DFT results

amorphous InGaZnO4 (cooled at 270 K/ps), In atom (with a share of the trapped electrons; neighbours O at 2.10, 2.11, 2.17 and 2.18 Å; nearest metal In at 2.86 Å; 2.38 Å from the defect) at an O vacancy holding one H (charge -1; as H on metal; the missing O was bonded to 2 In and 1 Ga; nearest metals In at 1.8 Å, Ga at 2.1 Å, In at 2.4 Å, In at 3.5 Å and Ga at 3.5 Å) by HSE06 on r²SCAN geometries (remark: such values missed their lab check, which had only other elements; a learned potential made the glass; it may ionize in a larger cell; metals trap two of the electrons, and in HSE06 such forms are almost never as stable as charge +1) => quadrupole coupling C_Q of ¹¹⁵In 188 MHz, field-gradient asymmetry η 0.33